| Formula | System | Functional | Remark | Result |
|---|---|---|---|---|
| α-cristobalite SiO2(101) with 4.9 single silanols per nm² | Cl atom (in Cl2HHfSe; bonded to Hf; one of 2 alike) of the adsorbed product of the step O-HfCl3* + H2Se → O-HfCl2(SeH)* + HCl (earlier: HfCl4 binds at O-H and loses Cl as HCl), coverage 0.61 per nm² | r2SCAN ΔSCF on r2SCAN+rVV10 geometries | not checked against measurements; the product may have lower forms | core-level Cl 2p3/2 binding-energy shift (relative to Cl bonded to Hf in gaseous HfCl4) -1.51 eV; initial-state part of the Cl 2p3/2 shift (relative to Cl bonded to Hf in gaseous HfCl4) -0.84 eV; final-state (screening) part of the Cl 2p3/2 shift (relative to Cl bonded to Hf in gaseous HfCl4) -0.67 eV |
| clean monoclinic HfO2(-111) surface | Cl atom (in Cl3Hf; bonded to Hf) of the adsorbed product of the step HfCl4 → HfCl3* + Cl*, θ = 0.76 nm⁻² | PBEsol ΔSCF on r2SCAN+rVV10 geometries | not checked against measurements; the product may have lower forms | core-level Cl 2p3/2 binding-energy shift (relative to Cl bonded to Hf in gaseous HfCl4) -1.77 eV |
| bare, unpassivated NiSi(010) (space group No. 62, Pnma setting, b shortest) | Cl atom (bonded to Si, and to Ni of the surface) of intact adsorbed SiH3Cl, θ = 0.89 nm⁻² | PBEsol ΔSCF on r2SCAN+rVV10 geometries | not checked against measurements; the thin slab distorts; the surface is metastable, as it has a lower form; partly dissociated, with a bond stretched by over 18%; at best metastable, as a reacted form is lower | core-level Cl 2p3/2 binding-energy shift (relative to Cl bonded to Si in gaseous SiH3Cl, after adding the adsorbate-free surface's work function) -3.36 eV |
| hydroxylated α-Al2O3(0001) termination with 15.3 μ-OH/nm² | Cl atom (in Cl2P; bonded to P; accepting an H bond from O; one of 2 alike) of reacted PCl3 (split into Cl2P (on O) and HCl (with H from the slab, with no bond to the surface)), θ = 0.73 nm⁻² | HSE06 ΔSCF on r2SCAN+rVV10 geometries | not checked against measurements; other products may be lower | core-level Cl 2p3/2 binding-energy shift (relative to Cl bonded to P in gaseous PCl3) -2.84 eV |
| uncovered (111) face of iridium | Cl atom (in Cl3Sn; bonded to Sn, and to Ir of the surface; one of 3 alike) of reacted SnCl4 (split into Cl3Sn (on Ir) and Cl (on Ir)), θ = 0.98 nm⁻² | r2SCAN ΔSCF on r2SCAN+rVV10 geometries | not checked against measurements; other products may be lower | core-level Cl 2p3/2 binding-energy shift (relative to Cl bonded to Sn in gaseous SnCl4, after adding the adsorbate-free surface's work function) -3.04 eV; initial-state part of the Cl 2p3/2 shift (relative to Cl bonded to Sn in gaseous SnCl4, after adding the adsorbate-free surface's work function) -0.15 eV; final-state (screening) part of the Cl 2p3/2 shift (relative to Cl bonded to Sn in gaseous SnCl4, after adding the adsorbate-free surface's work function) -2.89 eV |
| (0001) face of ruthenium with 25% of its hcp hollows filled by oxygen in a 2×2 superstructure | Cl atom (bonded to 3 Ru of the surface; one of 2 alike) of reacted SiCl4 (split into Cl2Si (on O and Ru) and 2 × Cl (on Ru)), θ = 0.99 nm⁻² | PBEsol ΔSCF on r2SCAN+rVV10 geometries | not checked against measurements; other products may be lower | core-level Cl 2p3/2 binding-energy shift (relative to Cl bonded to Si in gaseous SiCl4, after adding the adsorbate-free surface's work function) -2.80 eV |
| NH2- and NH-covered beta-phase Si3N4(0001) (6.0 and 6.0 per nm², respectively) | Cl atom (in AlClH2N; bonded to Al; accepting an H bond from N) of the adsorbed product of the step N-AlMeCl* + NH3 → N-AlCl(NH2)* + CH4 (earlier: AlMe2Cl monomer binds at N-H and loses Me as CH4), θ = 0.67 nm⁻² | HSE06 ΔSCF on r2SCAN+rVV10 geometries | not checked against measurements; the product may have lower forms | core-level Cl 2p3/2 binding-energy shift (relative to Cl bonded to Al in gaseous AlMe2Cl) -2.81 eV |